First-principles data

PBE0 predicts that AlO3Si in P-31m has a total magnetic moment per atom of 0.0 μB per atom.
r²SCAN gives the zinc beryllium selenide ZnBe3Se4 in P-43m a G-modulus of 47 GPa and a Young's modulus of 117 GPa.